First-principles data

Formula & Symmetry & Case & Method & Remark & Result \\
\hline
TaWS2Se2 & R3m & - & rVV10 & - & C33 55.13 GPa; C44 12.26 GPa; VRH Poisson's ratio 0.259 \\
Sr4Ag2Cu2BiAs3 & Imm2 & - & DFT (r2SCAN) & - & volume 25 Å³ per atom \\
Ni5InTe & P4/mmm & I substitutional on Te, site fraction 1/4 & PET-MAD-S 1.6 (machine-learned potential) & - & energy of substitution 1.3 eV \\
ordered Rb0.5Na0.5HgBr3(11-20) slab & R-3 & 14.2 Å slab & HSE12s+SOC & doubtful: the cells may differ in a second way, such as a distortion that only some of them made, so their differences needn't come from the stated change & CBM depth below vacuum 4.0 eV \\